Computed values

When MnHg3Se4 (No. 111) is calculated with DFT (r2SCAN), the enthalpy of formation is -0.4 eV atom⁻¹.

We ran PET-OMAD-S (machine-learned potential) on Sc3YAl2N6 (No. 164) and found that its B_0 is 203 GPa.

When CsRb2TaTe4 (No. 121) is calculated with DFT (PBEsol), the cell volume per atom is 43 Å³ per atom.

We ran PET-OMat-S (machine-learned potential) on AuGa5Te8 (P-42m) (remark: without LO-TO splitting) and found that its highest-frequency Γ mode without LO–TO splitting is 219 cm-1.

When Ti6Zn2As (No. 189) is calculated with DFT (PBEsol) (remark: without LO-TO splitting), the highest-frequency Γ mode without LO–TO splitting is 311 cm-1.

When Ag3In (P63/mmc) is calculated with DFT (LDA) (remark: doubtful: it includes the strain energy of another functional's geometry), the enthalpy of formation is 0.0 eV atom⁻¹.

We ran GLLB-SC on HgZn2S3 (No. 186) and found that its harmonic mean of the directional hole effective masses is 0.463 m₀.

When CGe2Si5 (P3m1) (+2.25% shear strain between [11-20] and [1-100]) is calculated with hybrid DFT (HSE06), the strain energy is 1.858 meV atom⁻¹ and the shear stress is 1.514 GPa.